MgSc2Co (P4/mmm); r2SCAN; mean density of states in a window of roughly ±0.2 eV centred on EF: 0.346 states/eV per atom; mean magnitude of the group velocity on the Fermi surface: 4.658 10⁵ m/s; degree of spin polarisation around EF: 73.42 %; Hill shear modulus: 44.37 GPa; VRH-averaged elastic modulus E: 108.3 GPa; elastic constant C11: 141.7 GPa
Sc4Ir3 (R-3m), uniaxial [11-20] strain of -0.5%; vdW-DF2; mean density of states in a window of roughly ±0.2 eV centred on EF: 0.554 states/eV per atom
SrZn2Sb2 (P-3m1), uniaxial [1-100] strain of -1.2%; PBEsol; mean density of states in a window of roughly ±0.2 eV centred on EF: 0.042 states/eV per atom; elastic strain energy: 0.946 meV atom⁻¹; axial stress under uniaxial loading (tensile positive): -0.898 GPa
NiCo3 (P4/nmm); MS2; mean density of states in a window of roughly ±0.2 eV centred on EF: 0.756 states/eV per atom; degree of spin polarisation around EF: -61.70 %; maximum spin magnetic moment on a single atom: 1.823 Bohr magnetons
Nb4VRh5 (P4/mmm), +1.5% biaxial strain in the (001) plane; r2SCAN; mean density of states in a window of roughly ±0.2 eV centred on EF: 0.912 states/eV per atom; average in-plane stress (tensile positive): 5.024 GPa
Nb3Au (Pm-3n), uniaxial [001] strain of +0.75%; r2SCAN; mean density of states in a window of roughly ±0.2 eV centred on EF: 1.436 states/eV per atom; elastic strain energy: 0.779 meV atom⁻¹; axial stress under uniaxial loading (tensile positive): 2.152 GPa
La4SbAs2Te (P2/m); HSE06; mean density of states in a window of roughly ±0.2 eV centred on EF: 0.264 states/eV per atom; Hill shear modulus: 38.49 GPa; VRH-averaged elastic modulus E: 96.27 GPa; VRH Poisson's ratio: 0.251; polycrystalline longitudinal elastic wave velocity vl: 4.303 km s⁻¹; S-wave velocity of the polycrystalline material: 2.482 km s⁻¹
UCuGe (P-6m2); PBEsol; mean density of states in a window of roughly ±0.2 eV centred on EF: 2.543 states/eV per atom; mean magnitude of the group velocity on the Fermi surface: 0.873 10⁵ m/s; degree of spin polarisation around EF: 70.60 %; maximum spin magnetic moment on a single atom: 2.121 Bohr magnetons
Cu2CrI6 (R3); rev-vdW-DF2; mean density of states in a window of roughly ±0.2 eV centred on EF: 0.886 states/eV per atom; degree of spin polarisation around EF: 33.84 %; maximum spin magnetic moment on a single atom: 2.928 Bohr magnetons
Mo3Co4Sn2 (P-3m1); WC; mean density of states in a window of roughly ±0.2 eV centred on EF: 1.146 states/eV per atom; degree of spin polarisation around EF: -30.30 %; maximum spin magnetic moment on a single atom: 1.345 Bohr magnetons
Rh2CoAl2 (I4/mmm); optB86b-vdW; mean density of states in a window of roughly ±0.2 eV centred on EF: 1.152 states/eV per atom; degree of spin polarisation around EF: -63.90 %; maximum spin magnetic moment on a single atom: 1.850 Bohr magnetons
MgPt2Al (P4/mmm), uniaxial [001] strain of +1%; PBEsol; mean density of states in a window of roughly ±0.2 eV centred on EF: 0.263 states/eV per atom; mean magnitude of the group velocity on the Fermi surface: 8.037 10⁵ m/s; elastic strain energy: 0.524 meV atom⁻¹; axial stress under uniaxial loading (tensile positive): 1.323 GPa
WNb2S6 (P-6m2); rev-vdW-DF2; mean density of states in a window of roughly ±0.2 eV centred on EF: 0.589 states/eV per atom
As2Te5 (C2/m), (100)-plane biaxial strain: +1%; SOGGA; mean density of states in a window of roughly ±0.2 eV centred on EF: 0.130 states/eV per atom
AgSn2Se3 (Immm); TPSS; mean density of states in a window of roughly ±0.2 eV centred on EF: 0.351 states/eV per atom
TaNi5 (F-43m); r2SCAN; mean density of states in a window of roughly ±0.2 eV centred on EF: 0.691 states/eV per atom
Ni4AgAl3 (P4/mmm); PBEsol; mean density of states in a window of roughly ±0.2 eV centred on EF: 0.549 states/eV per atom
CuPtI6 (C2/m); r2SCAN+D3(BJ) (remark: doubtful: the average over energy may be far from the value at the Fermi level itself, and can even change the other way); mean density of states in a window of roughly ±0.2 eV centred on EF: 0.661 states/eV per atom
SbSO (I4/mmm), at 2 GPa; MGGAC; mean density of states in a window of roughly ±0.2 eV centred on EF: 0.059 states/eV per atom
Li4Cu3 (I4/mmm); HSE12s; mean density of states in a window of roughly ±0.2 eV centred on EF: 0.332 states/eV per atom
Ti2MnIr2CoAl2 (P-4m2); PBEsol+SOC; mean density of states in a window of roughly ±0.2 eV centred on EF: 0.335 states/eV per atom; maximum spin magnetic moment on a single atom: 0.000 Bohr magnetons
MnIr2Al3 (P4/mmm), -3.6% biaxial strain in the (110) plane; r2SCAN; mean density of states in a window of roughly ±0.2 eV centred on EF: 0.308 states/eV per atom; degree of spin polarisation around EF: 15.45 %; maximum spin magnetic moment on a single atom: 2.664 Bohr magnetons
TiIrCuIn (F-43m); LDA; mean density of states in a window of roughly ±0.2 eV centred on EF: 0.835 states/eV per atom; mean magnitude of the group velocity on the Fermi surface: 2.906 10⁵ m/s
MoRhNi2 (P4/mmm); LDA; mean density of states in a window of roughly ±0.2 eV centred on EF: 1.392 states/eV per atom; mean magnitude of the group velocity on the Fermi surface: 2.238 10⁵ m/s; maximum spin magnetic moment on a single atom: 0.000 Bohr magnetons